First-principles data

bare rutile SnO2(110), ordered monolayer of the phosphonic acid C11H26NO3P (R-PO(OH)2 → RPO3H* + H*, R = 11-aminoundecyl, H* on a surface anion)
functional: rev-vdW-DF2
remark: this kind of calculation missed its lab check; sensitive to the slab's thickness; at one density or more, not every molecule is bonded to the surface; at one density or more, a proton has passed between the heads, so the equation gives their average form; at one density or more, protons moved, so the layer isn't quite the equation's product
packing density with the lowest energy per molecule (out of 2.33, 3.11 and 4.66): 2.33 molecules/nm²

bare Al(111) substrate, ordered monolayer of the phosphonic acid C10H6F17O3P (R-PO(OH)2 → RPO3* + H2, R = 1H,1H,2H,2H-perfluorodecyl)
functional: rev-vdW-DF2
remark: this kind of calculation missed its lab check
packing density with the lowest energy per molecule (out of 2.42, 2.9 and 3.63): 2.90 molecules/nm²

bare Cu(110) substrate, ordered monolayer of the carboxylic acid C5H10O2 (R-COOH → RCOO* + ½ H2, R = butyl)
functional: rev-vdW-DF2
remark: this kind of calculation missed its lab check
packing density with the lowest energy per molecule (out of 3.72, 4.46 and 5.58): 4.46 molecules/nm²

bare Ir(111) substrate, ordered monolayer of the carboxylic acid C12H22O2 (R-COOH → RCOO* + ½ H2, R = undec-10-enyl)
functional: BEEF-vdW on rev-vdW-DF2 geometries
remark: this kind of calculation missed its lab check
packing density with the lowest energy per molecule (out of 3.93, 4.49 and 5.24): 3.93 molecules/nm²

bare Rh(111) substrate, ordered monolayer of the carboxylic acid C13H10O2 (R-COOH → RCOO* + ½ H2, R = biphenyl-4-yl)
functional: BEEF-vdW on rev-vdW-DF2 geometries
remark: this kind of calculation missed its lab check
packing density with the lowest energy per molecule (out of 3.22, 4.02 and 4.6): 4.02 molecules/nm²

clean hexagonal La2O3(0001), ordered monolayer of the carboxylic acid C11H5F17O2 (R-COOH → RCOO* + H*, R = 1H,1H,2H,2H-perfluorodecyl, H* on a surface anion)
functional: BEEF-vdW on rev-vdW-DF2 geometries
remark: this kind of calculation missed its lab check; at one density or more, includes a rearrangement of the surface
packing density with the lowest energy per molecule (out of 2.49, 2.99 and 3.74): 3.74 molecules/nm²

bare AlN(10-10) surface, ordered monolayer of the thiol C6H5F9S (R-SH → RS* + H*, R = 1H,1H,2H,2H-perfluorohexyl, H* on a surface anion)
functional: r2SCAN+rVV10 on rev-vdW-DF2 geometries
remark: this kind of calculation missed its lab check
packing density with the lowest energy per molecule (out of 2.16, 2.59 and 3.24): 2.16 molecules/nm²

bare NiAl(110), ordered monolayer of the alcohol C12H26O (R-OH → RO* + ½ H2, R = dodecyl)
functional: optB88-vdW on rev-vdW-DF2 geometries
remark: this kind of calculation missed its lab check
packing density with the lowest energy per molecule (out of 3.46 and 4.33): 4.33 molecules/nm²

bare Ni(111) substrate, ordered monolayer of the carboxylic acid C7HF5O2 (R-COOH → RCOO* + ½ H2, R = pentafluorophenyl)
functional: BEEF-vdW on rev-vdW-DF2 geometries
remark: this kind of calculation missed its lab check
packing density with the lowest energy per molecule (out of 2.75, 3.21 and 3.85): 3.85 molecules/nm²

bare TiN(100), ordered monolayer of the sulfonic acid C18H38O3S (R-SO3H → RSO3* + ½ H2, R = octadecyl)
functional: optB88-vdW on rev-vdW-DF2 geometries
remark: this kind of calculation missed its lab check
packing density with the lowest energy per molecule (out of 3.2, 3.74 and 4.48): 4.48 molecules/nm²

fully OH-capped 4H-SiC(0001) surface, one OH per topmost Si, ordered monolayer of the silanetriol C12H25F3O3Si (O-H* + R-Si(OH)3 → O-Si(OH)2R* + H2O, R = 12,12,12-trifluorododecyl)
functional: r2SCAN+rVV10 on rev-vdW-DF2 geometries
remark: this kind of calculation missed its lab check; on the hexagonally stacked one of this polytype's two terraces; the silanes aren't cross-linked
packing density with the lowest energy per molecule (out of 3.49, 4.07 and 4.88): 4.07 molecules/nm²

bare RuAl(110), ordered monolayer of the alkyne C10H18 (R-C≡CH → RCC* + ½ H2, R = octyl)
functional: optB88-vdW on rev-vdW-DF2 geometries
remark: this kind of calculation missed its lab check; r2SCAN+rVV10's magnetism here may be an artefact
packing density with the lowest energy per molecule (out of 3.19, 3.99 and 5.32): 3.99 molecules/nm²

bare Ta(110) substrate, ordered monolayer of the alcohol C12H26O (R-OH → RO* + ½ H2, R = dodecyl)
functional: BEEF-vdW on rev-vdW-DF2 geometries
remark: this kind of calculation missed its lab check
packing density with the lowest energy per molecule (out of 3.72, 4.35 and 5.21): 4.35 molecules/nm²